{"compound": "1T-hafnium(IV) selenide", "space_group": "P-3m1", "system": "biaxially strained by +1.5% in the (0001) plane", "method": "PBE+D3(BJ)", "volume per atom [Å3/atom]": 25}
{"compound": "ScGe2SbS5", "system": "sheet, -2% uniaxial strain along a shortest lattice vector", "method": "DFT (PBE)", "remark": "doubtful", "ionization potential (IP) [eV]": 6.4}
{"compound": "3R-moly disulfide", "system": "biaxially strained by +1.5% in the (0001) plane", "method": "PBE+D3(BJ)", "(0001) out-of-plane strain [%]": -0.788}
{"compound": "In5P3As2", "space_group": "Cm", "method": "DFT (PBEsol)", "heat of formation [eV per atom]": -0.2}
{"compound": "Ti3CN2", "space_group": "P-3m1", "system": "+4.5% shear strain between [0001] and [11-20]", "method": "PET-OMAD-S (machine-learned potential)", "energy relative to the unstrained structure [meV/atom]": 12.04, "shear component of the stress tensor [GPa]": 9.063}
{"compound": "Al4Se3S", "space_group": "P3m1", "method": "PBEsol+D3", "heat of formation [eV per atom]": -0.8}
{"compound": "SnGe2O6", "space_group": "C2/c", "method": "DFT (PBEsol)", "remark": "without LO-TO splitting", "top zone-centre optical mode [1/cm]": 941}
{"compound": "Ge4SSe2Te", "space_group": "Pm", "system": "biaxially strained by +2% in the (001) plane", "method": "PBE0@PBE", "calculated band gap [eV]": 1.9}
{"compound": "V2MoO6 (vanadium molybdenum oxide)", "space_group": "P42/mnm", "method": "DFT (PBEsol)", "density of states within about 0.4 eV of the Fermi energy [states/eV per atom]": 0.594, "spin polarisation of the electronic states near the Fermi level [%]": 5.67, "largest atomic spin magnetic moment [μB]": 0.098}
{"compound": "sodium cobalt oxide (NaCoO2)", "space_group": "Pmmn", "system": "+2% [001] uniaxial strain, lateral dimensions fixed", "method": "DFT (PBE)", "net magnetic moment μ [μ_B/atom]": 0.5}
{"compound": "rutile VO2", "space_group": "P42/mnm", "experimental value": "formation enthalpy -713 kJ/mol (tetragonal)", "method": "DFT (LDA)", "heat of formation [eV per atom]": -2.8}
{"compound": "Zn2SSe", "space_group": "P3m1", "method": "DFT (r2SCAN)", "volume per atom [Å3/atom]": 21}